formula & case & method & remark & result \\
\hline
amorphous SiO2/largely crystalline HfO2 with an oxide layer of 75% Ba and 25% La & - & r²SCAN with HSE06's opening & a learned potential made the glass & theoretical slab bandgap 4.743 eV \\
Cu3VSe4 (110) (P-43m) covered by AlInP2 (112) (P-4m2) [zincblende (110)] & - & r²SCAN+rVV10 & - & W_sep 0.95 J/m²; minimum distance across the interface d_min 2.19 Å; dipole potential step across the interface 0.49 eV \\
interfacial Sb on Ge lattice sites at the Al(001)/Ge(001) contact & areal density 1.55 × 10¹⁴ cm⁻² & DFT-HSE06 & an idealized interface; the same calculation in r2SCAN failed its lab check & energy with respect to the main interfacial site when replacing Ge in the germanium interior 0.94 eV; energy at the substitutional site in the third Ge atomic layer relative to the main interface site 0.29 eV; E_rel (substitutional, Ge atomic layer 2, main interface site = 0) 0.13 eV; E(Ge site, 1st atomic layer of Ge) − E(main interface site) 0.00 eV \\
Nb5Si3/Si (111) interface, with P segregated at the interface & - & r²SCAN with HSE06 band edges & this method failed its lab check & Schottky barrier to the conduction band 0.32 eV; Schottky barrier to the valence band 0.80 eV \\